crystal  space group  functional  modulus of elasticity in shear [GPa]  Young's modulus [GPa]  negative ratio of transverse to axial strain  D_calc [g/cm3]  bulk modulus [GPa]  A^U
EuKPO4  Pnma  r²SCAN  30.8  80.6  0.31  4.85  70.2  1.2
Ga4NiSc5  P4/mmm  r²SCAN  38.6  101  0.31  5.18  89.6  3.7
NiBi4S7  C2/m  r²SCAN  24.3  60.4  0.24  6.43  37.9  1.1
MgAu2(SO4)4  Fdd2  r²SCAN  23.1  59.1  0.28  4.23  39.5  1.3